1. La2Si2O7 in non-crystalline form, reaction Si-O + HCl → Si-Cl + H-O of one molecule with one Si-O bond, for cleavage of one typical Si–O bond of length 1.69 Å, Si center bound to 4 O, departing O bound to 2 Si and 1 La, angles at O of 90° and 135° to the bond: r2SCAN+rVV10 (remark: not checked against measurements; a learned potential made the glass; other bonds change too; the search is unsure in glasses with a metal; includes a lasting rearrangement of the glass) energy of the molecule beside the bond before it reacts (relative to the free gas and the empty glass) 3.11 eV
2. zinc-blende gallium(III) arsenide [F-43m, no. 216], Si–vacancy defect pair (Si_As–V_As), charge +1, spin 1/2, about Cs symmetry, nucleus: Si with 4 Ga at 2.35 to 2.42 Å, part of the defect, 6.15 Å from the atom with the most spin: DD-PBE0 on HSE06 geometries (remark: this charge is never the stable one) net spin on the atom (in its Voronoi cell) 0.002 electrons